Computed values

Task: estimate the PBE+D3(BJ) result for Ca2Cd2SbAsI2 [Fmm2, orthorhombic].
Answer: volume 39.9 Å³/atom

Task: estimate the r2SCAN+D3(BJ) result for a B dopant on a C site in LiC6 [P6/mmm, hexagonal] (8.33% B).
Answer: density of states within about 0.4 eV of the Fermi energy 0.109 states/eV per atom

Task: estimate the DFT (PBEsol) result for MgW [Cmmm].
Answer: density of states within about 0.2 eV of the Fermi energy 0.588 states/eV per atom

Task: estimate the DFT (PBEsol) result for Ga4SbAs3 [P-43m].
Answer: bulk modulus 64 GPa

Q: What does HSE06@PBE give for SiO2 [Cm]?
A: The calculated width of the largest electronic gap close to EF is 7.301 eV and the calculated electronic gap between occupied and empty levels is 7.301 eV.
As measured, SiO2 (quartz, P3121) has a band gap of 9.0 eV (approximate).

Q: What does DFT (r2SCAN) give for an Al dopant on a Si site (next to 4 C) in Si2CGe [P-4m2, tetragonal] (12.5% Al)?
A: The a-axis length is 3.455 Å, the c lattice constant is 10.16 Å, the mean dopant-site bond length (CN = 4) is 2.086 Å and the volumetric strain based on volume per atom is 0.568 %.

Q: What does HSE06@PBE give for an atomically thin sheet of CdZnCl4 [C2/m, monoclinic] (1 layer)?
A: The ionization energy is 8.81 eV.

Task: estimate the r2SCAN+D3(BJ)-ATM result for a neutral Ge vacancy in C54 TiGe2 [Fddd] (36-atom cell).
Answer: density of states within about 0.4 eV of the Fermi energy 0.439 states/eV per atom

Q: What does PBE+D3(BJ) give for a sheet of HfNbSe4 [P2/m] (2 layers)?
A: The density of states within about 0.2 eV of the Fermi energy is 0.430 states/eV per atom.

Task: estimate the LAK result for the (100) surface of B3NP2 [Imm2] (7.5 Å film).
Answer: ionization energy 5.92 eV

Task: estimate the DFT-LDA result for MnFePt [P3m1, trigonal].
Answer: a-axis length 2.563 Å, c lattice constant 6.172 Å, mass density 14.47 g/cm³, average nearest-neighbour interatomic distance 2.395 Å and shortest interatomic contact 2.311 Å

Task: estimate the DFT (r2SCAN) result for a neutral missing Ti atom in HfTiW4 [F-43m, cubic] (24-atom cell, from the pure elements) (remark: doubtful: it includes the strain energy of another functional's geometry).
Answer: formation energy 6.21 eV